Crystal	Space group	Case	Method	Result	lab value
Ni4Ga4Sn	P4/nmm	-	r2SCAN meta-GGA	magnetization M 0.00 μB/atom	-
ordered Cd0.5Zn0.5SnO3	P-1	-	r2SCAN meta-GGA	K_0 139 GPa	-
Rh4AgIn5	P4/m	-	HSE06 hybrid DFT	calculated electronic band gap 0.00 eV	-
SeO2	Pm	-	r2SCAN+rVV10	magnetization M 0.00 μB/atom	-
GdBi16CrGe14Te48	P31m	-	r2SCAN+rVV10	D_calc 6.57 g/cm³; energy relative to the most stable decomposition products 25 meV per atom; cohesion energy 3.05 eV atom⁻¹; total density of states (TDOS) at E_F 0.00 per eV per atom	-
Tl2SiF6	R-3m	-	r2SCAN meta-GGA	E_form -2.87 eV atom⁻¹	-
(100)-oriented Nb3S4 surface	Pnnm	-	r2SCAN+rVV10	E_vac − E_F 3.64 eV	-
AgBiS2	Pnma	-	r2SCAN meta-GGA	magnetization M 0.00 μB/atom	-
Li3La8CuNb4O24	P-1	(1-11) surface	r2SCAN meta-GGA	specific surface energy 0.92 J/m^2	-
(10-14)-oriented Ti3Nb2Ru2 surface	R-3m	-	r2SCAN meta-GGA	E_vac − E_F 3.63 eV	-
KHf8C2N8	P2/m	-	r2SCAN meta-GGA	magnetization M 0.00 μB/atom	-
AgF	P63/mmc	-	r2SCAN meta-GGA	D_calc 7.43 g/cm³; energy relative to the most stable decomposition products -18 meV per atom; cohesion energy 3.03 eV atom⁻¹	AgF (Fm-3m): cohesive energy 2.95 eV per atom (six-coordinate structure); AgF (rock salt (B1), Fm-3m): density 7.076 g/cm³